Computed values

r2SCAN+U shifted to the HSE06 gap predicts that hematophanite (Pb₄Fe₃O₈Cl) has a direct optical absorption onset E_onset at 1 μm⁻¹ of 3.20 eV, a calculated absorption onset energy minus bandgap of 0.29 eV, a direct optical absorption onset E_onset at 10 μm⁻¹ of 3.57 eV, a 589 nm absorption coefficient due to k-conserving transitions of 0.00 per μm and an ideal PCE at 0.5 μm absorber thickness (direct transitions only) of 2.8 %. r2SCAN shifted to the HSE06 gap gives Ga1 H5 Ra1 (space group P2₁, monoclinic) a direct optical absorption onset E_onset at 1 μm⁻¹ of 4.82 eV, a calculated absorption onset energy minus bandgap of 0.42 eV, a direct optical absorption onset E_onset at 10 μm⁻¹ of 4.97 eV, a 589 nm absorption coefficient due to k-conserving transitions of 0.00 per μm and an ideal PCE at 0.5 μm absorber thickness (direct transitions only) of 0.0 %. r2SCAN shifted to the HSE06 gap gives Ac1 B3 O6 (space group Ibam, orthorhombic) a direct optical absorption onset E_onset at 1 μm⁻¹ of 7.86 eV, a calculated absorption onset energy minus bandgap of 1.18 eV, a direct optical absorption onset E_onset at 10 μm⁻¹ of 8.51 eV, a 589 nm absorption coefficient due to k-conserving transitions of 0.00 per μm and an ideal PCE at 0.5 μm absorber thickness (direct transitions only) of 0.0 %. r2SCAN+rVV10 shifted to the HSE06 gap gives Ni(SCN)2 (space group C2/m) a direct optical absorption onset E_onset at 1 μm⁻¹ of 3.20 eV, a calculated absorption onset energy minus bandgap of 0.25 eV, a direct optical absorption onset E_onset at 10 μm⁻¹ of 3.53 eV, a 589 nm absorption coefficient due to k-conserving transitions of 0.00 per μm and an ideal PCE at 0.5 μm absorber thickness (direct transitions only) of 2.5 %. r2SCAN shifted to the HSE06 gap predicts that Ag1 Cu2 F8 La1 (space group I-4, tetragonal) has a direct optical absorption onset E_onset at 1 μm⁻¹ of 3.88 eV, a calculated absorption onset energy minus bandgap of 0.13 eV, a direct optical absorption onset E_onset at 10 μm⁻¹ of 3.88 eV, a 589 nm absorption coefficient due to k-conserving transitions of 0.00 per μm and an ideal PCE at 0.5 μm absorber thickness (direct transitions only) of 0.1 %. r2SCAN+U shifted to the HSE06 gap gives Al1 Cr2 In1 O6 (space group R3, rhombohedral) a direct optical absorption onset E_onset at 1 μm⁻¹ of 4.43 eV, a calculated absorption onset energy minus bandgap of 0.08 eV, a direct optical absorption onset E_onset at 10 μm⁻¹ of 4.61 eV, a 589 nm absorption coefficient due to k-conserving transitions of 0.00 per μm and an ideal PCE at 0.5 μm absorber thickness (direct transitions only) of 0.0 %. r2SCAN shifted to the HSE06 gap gives takedaite (calcium orthoborate) a direct optical absorption onset E_onset at 1 μm⁻¹ of 7.52 eV, a calculated absorption onset energy minus bandgap of 0.77 eV, a direct optical absorption onset E_onset at 10 μm⁻¹ of 7.89 eV, a 589 nm absorption coefficient due to k-conserving transitions of 0.00 per μm and an ideal PCE at 0.5 μm absorber thickness (direct transitions only) of 0.0 %. r2SCAN+rVV10 shifted to the HSE06 gap predicts that C₁₀H₁₀O₅Pb (space group P-1, triclinic) has a direct optical absorption onset E_onset at 1 μm⁻¹ of 4.81 eV, a calculated absorption onset energy minus bandgap of 0.14 eV, a direct optical absorption onset E_onset at 10 μm⁻¹ of 5.28 eV, a 589 nm absorption coefficient due to k-conserving transitions of 0.00 per μm and an ideal PCE at 0.5 μm absorber thickness (direct transitions only) of 0.0 %. r2SCAN shifted to the HSE06 gap gives Cu1 O4 Sr1 (space group P-1, triclinic) a direct optical absorption onset E_onset at 1 μm⁻¹ of 2.84 eV, a calculated absorption onset energy minus bandgap of 0.09 eV, a direct optical absorption onset E_onset at 10 μm⁻¹ of 2.87 eV, a 589 nm absorption coefficient due to k-conserving transitions of 0.00 per μm and an ideal PCE at 0.5 μm absorber thickness (direct transitions only) of 6.3 %. r2SCAN+U shifted to the HSE06 gap predicts that CrF₃ (chromium(III) fluoride) (space group Pnma, orthorhombic) has a direct optical absorption onset E_onset at 1 μm⁻¹ of 5.42 eV, a calculated absorption onset energy minus bandgap of 0.21 eV, a direct optical absorption onset E_onset at 10 μm⁻¹ of 6.84 eV, a 589 nm absorption coefficient due to k-conserving transitions of 0.00 per μm and an ideal PCE at 0.5 μm absorber thickness (direct transitions only) of 0.0 %. r2SCAN+rVV10 shifted to the HSE06 gap gives C₅H₁₁N (space group P2₁/c, monoclinic) a direct optical absorption onset E_onset at 1 μm⁻¹ of 5.85 eV, a calculated absorption onset energy minus bandgap of 0.14 eV, a direct optical absorption onset E_onset at 10 μm⁻¹ of 6.64 eV, a 589 nm absorption coefficient due to k-conserving transitions of 0.00 per μm and an ideal PCE at 0.5 μm absorber thickness (direct transitions only) of 0.0 %. r2SCAN+rVV10 shifted to the HSE06 gap predicts that N1 Nd1 O4 (space group Pcca, orthorhombic) (remark: 4f levels left out) has a direct optical absorption onset E_onset at 1 μm⁻¹ of 4.51 eV, a calculated absorption onset energy minus bandgap of 0.03 eV, a direct optical absorption onset E_onset at 10 μm⁻¹ of 4.94 eV, a 589 nm absorption coefficient due to k-conserving transitions of 0.00 per μm and an ideal PCE at 0.5 μm absorber thickness (direct transitions only) of 0.0 %. r2SCAN+rVV10 shifted to the HSE06 gap predicts that NH₄Al(CO₃)(OH)₂ (ammonium aluminum carbonate hydroxide) (space group Pnma, orthorhombic) has a direct optical absorption onset E_onset at 1 μm⁻¹ of 8.11 eV, a calculated absorption onset energy minus bandgap of 0.72 eV, a direct optical absorption onset E_onset at 10 μm⁻¹ of 8.34 eV, a 589 nm absorption coefficient due to k-conserving transitions of 0.00 per μm and an ideal PCE at 0.5 μm absorber thickness (direct transitions only) of 0.0 %. r2SCAN+rVV10 shifted to the HSE06 gap gives Br5 Cs3 Cu2 (space group Pnma, orthorhombic) a direct optical absorption onset E_onset at 1 μm⁻¹ of 4.14 eV, a calculated absorption onset energy minus bandgap of 0.24 eV, a direct optical absorption onset E_onset at 10 μm⁻¹ of 5.22 eV, a 589 nm absorption coefficient due to k-conserving transitions of 0.00 per μm and an ideal PCE at 0.5 μm absorber thickness (direct transitions only) of 0.0 %. r2SCAN shifted to the HSE06 gap predicts that K1 Mo2 O8 Y1 (space group Pbcn, orthorhombic) has a direct optical absorption onset E_onset at 1 μm⁻¹ of 5.26 eV, a calculated absorption onset energy minus bandgap of 0.24 eV, a direct optical absorption onset E_onset at 10 μm⁻¹ of 5.49 eV, a 589 nm absorption coefficient due to k-conserving transitions of 0.00 per μm and an ideal PCE at 0.5 μm absorber thickness (direct transitions only) of 0.0 %. r2SCAN+rVV10 shifted to the HSE06 gap gives C₆H₁₂N₂O₅ (space group C2/c, monoclinic) a direct optical absorption onset E_onset at 1 μm⁻¹ of 7.34 eV, a calculated absorption onset energy minus bandgap of 0.14 eV, a direct optical absorption onset E_onset at 10 μm⁻¹ of 7.80 eV, a 589 nm absorption coefficient due to k-conserving transitions of 0.00 per μm and an ideal PCE at 0.5 μm absorber thickness (direct transitions only) of 0.0 %. r2SCAN+rVV10 shifted to the HSE06 gap predicts that C₂H₂O₄·2H₂O (space group P2₁/c, monoclinic) has a direct optical absorption onset E_onset at 1 μm⁻¹ of 5.69 eV, a calculated absorption onset energy minus bandgap of 0.26 eV, a direct optical absorption onset E_onset at 10 μm⁻¹ of 6.48 eV, a 589 nm absorption coefficient due to k-conserving transitions of 0.00 per μm and an ideal PCE at 0.5 μm absorber thickness (direct transitions only) of 0.0 %. r2SCAN+rVV10 shifted to the HSE06 gap gives C₇H₈MnO₇ (space group P3₂21, trigonal) a direct optical absorption onset E_onset at 1 μm⁻¹ of 3.80 eV, a calculated absorption onset energy minus bandgap of 0.00 eV, a direct optical absorption onset E_onset at 10 μm⁻¹ of 3.87 eV, a 589 nm absorption coefficient due to k-conserving transitions of 0.00 per μm and an ideal PCE at 0.5 μm absorber thickness (direct transitions only) of 0.3 %. r2SCAN shifted to the HSE06 gap with spin–orbit coupling predicts that H6 K2 O6 Po1 (space group R-3, rhombohedral) has a direct optical absorption onset E_onset at 1 μm⁻¹ of 3.70 eV, a calculated absorption onset energy minus bandgap of 0.26 eV, a direct optical absorption onset E_onset at 10 μm⁻¹ of 3.84 eV, a 589 nm absorption coefficient due to k-conserving transitions of 0.00 per μm and an ideal PCE at 0.5 μm absorber thickness (direct transitions only) of 0.5 %. r2SCAN+rVV10 shifted to the HSE06 gap predicts that Br2 H1 Y1 (space group R3m, rhombohedral) has a direct optical absorption onset E_onset at 1 μm⁻¹ of 4.68 eV, a calculated absorption onset energy minus bandgap of 0.10 eV, a direct optical absorption onset E_onset at 10 μm⁻¹ of 4.83 eV, a 589 nm absorption coefficient due to k-conserving transitions of 0.00 per μm and an ideal PCE at 0.5 μm absorber thickness (direct transitions only) of 0.0 %. r2SCAN shifted to the HSE06 gap gives F6 Rb3 Rh1 (space group C2/m, monoclinic) a direct optical absorption onset E_onset at 1 μm⁻¹ of 4.80 eV, a calculated absorption onset energy minus bandgap of 0.09 eV, a direct optical absorption onset E_onset at 10 μm⁻¹ of 8.07 eV, a 589 nm absorption coefficient due to k-conserving transitions of 0.00 per μm and an ideal PCE at 0.5 μm absorber thickness (direct transitions only) of 0.0 %. r2SCAN shifted to the HSE06 gap gives Zr7O11N2 (space group P1) a direct optical absorption onset E_onset at 1 μm⁻¹ of 4.59 eV, a calculated absorption onset energy minus bandgap of 0.04 eV, a direct optical absorption onset E_onset at 10 μm⁻¹ of 4.83 eV, a 589 nm absorption coefficient due to k-conserving transitions of 0.00 per μm and an ideal PCE at 0.5 μm absorber thickness (direct transitions only) of 0.0 %. r2SCAN+U shifted to the HSE06 gap predicts that C2 Mn1 O6 Sr1 (space group R-3, rhombohedral) has a direct optical absorption onset E_onset at 1 μm⁻¹ of 5.66 eV, a calculated absorption onset energy minus bandgap of 0.21 eV, a direct optical absorption onset E_onset at 10 μm⁻¹ of 5.96 eV, a 589 nm absorption coefficient due to k-conserving transitions of 0.00 per μm and an ideal PCE at 0.5 μm absorber thickness (direct transitions only) of 0.0 %. r2SCAN+rVV10 shifted to the HSE06 gap predicts that C₈H₂₀AlN₃ (space group P-1, triclinic) has a direct optical absorption onset E_onset at 1 μm⁻¹ of 5.92 eV, a calculated absorption onset energy minus bandgap of 0.41 eV, a direct optical absorption onset E_onset at 10 μm⁻¹ of 6.58 eV, a 589 nm absorption coefficient due to k-conserving transitions of 0.00 per μm and an ideal PCE at 0.5 μm absorber thickness (direct transitions only) of 0.0 %. r2SCAN+U shifted to the HSE06 gap gives Li5CrO4 (space group P2/m) a direct optical absorption onset E_onset at 1 μm⁻¹ of 4.89 eV, a calculated absorption onset energy minus bandgap of 0.01 eV, a direct optical absorption onset E_onset at 10 μm⁻¹ of 5.99 eV, a 589 nm absorption coefficient due to k-conserving transitions of 0.00 per μm and an ideal PCE at 0.5 μm absorber thickness (direct transitions only) of 0.0 %. r2SCAN shifted to the HSE06 gap gives Mg2 Nb2 O7 (space group P-1, triclinic) a direct optical absorption onset E_onset at 1 μm⁻¹ of 5.15 eV, a calculated absorption onset energy minus bandgap of 0.15 eV, a direct optical absorption onset E_onset at 10 μm⁻¹ of 5.49 eV, a 589 nm absorption coefficient due to k-conserving transitions of 0.00 per μm and an ideal PCE at 0.5 μm absorber thickness (direct transitions only) of 0.0 %. r2SCAN+rVV10 shifted to the HSE06 gap predicts that Ca1 S2 Sr1 (space group P6₃/mmc, hexagonal) has a direct optical absorption onset E_onset at 1 μm⁻¹ of 3.89 eV, a calculated absorption onset energy minus bandgap of 0.70 eV, a direct optical absorption onset E_onset at 10 μm⁻¹ of 4.11 eV, a 589 nm absorption coefficient due to k-conserving transitions of 0.00 per μm and an ideal PCE at 0.5 μm absorber thickness (direct transitions only) of 0.1 %. r2SCAN shifted to the HSE06 gap gives Ba3 Ca1 Np2 O9 (space group C2/m, monoclinic) a direct optical absorption onset E_onset at 1 μm⁻¹ of 3.17 eV, a calculated absorption onset energy minus bandgap of 0.16 eV, a direct optical absorption onset E_onset at 10 μm⁻¹ of 5.09 eV, a 589 nm absorption coefficient due to k-conserving transitions of 0.00 per μm and an ideal PCE at 0.5 μm absorber thickness (direct transitions only) of 2.2 %. r2SCAN shifted to the HSE06 gap predicts that H1 N1 Na2 O3 S1 (space group Pccn, orthorhombic) has a direct optical absorption onset E_onset at 1 μm⁻¹ of 5.91 eV, a calculated absorption onset energy minus bandgap of 0.35 eV, a direct optical absorption onset E_onset at 10 μm⁻¹ of 8.35 eV, a 589 nm absorption coefficient due to k-conserving transitions of 0.00 per μm and an ideal PCE at 0.5 μm absorber thickness (direct transitions only) of 0.0 %. r2SCAN+U shifted to the HSE06 gap gives Lu1 Mn2 O5 (space group Pbam, orthorhombic) a direct optical absorption onset E_onset at 1 μm⁻¹ of 3.40 eV, a calculated absorption onset energy minus bandgap of 0.35 eV, a direct optical absorption onset E_onset at 10 μm⁻¹ of 3.72 eV, a 589 nm absorption coefficient due to k-conserving transitions of 0.00 per μm and an ideal PCE at 0.5 μm absorber thickness (direct transitions only) of 2.1 %. r2SCAN+rVV10 shifted to the HSE06 gap predicts that C₂H₈CdN₄O₈Re₂S₂ (space group P-1, triclinic) has a direct optical absorption onset E_onset at 1 μm⁻¹ of 4.21 eV, a calculated absorption onset energy minus bandgap of 0.18 eV, a direct optical absorption onset E_onset at 10 μm⁻¹ of 5.01 eV, a 589 nm absorption coefficient due to k-conserving transitions of 0.00 per μm and an ideal PCE at 0.5 μm absorber thickness (direct transitions only) of 0.0 %. r2SCAN shifted to the HSE06 gap predicts that O8 Pm1 S2 Tl1 (space group C2/m, monoclinic) (remark: 4f levels left out) has a direct optical absorption onset E_onset at 1 μm⁻¹ of 6.88 eV, a calculated absorption onset energy minus bandgap of 0.21 eV, a direct optical absorption onset E_onset at 10 μm⁻¹ of 7.03 eV, a 589 nm absorption coefficient due to k-conserving transitions of 0.00 per μm and an ideal PCE at 0.5 μm absorber thickness (direct transitions only) of 0.0 %.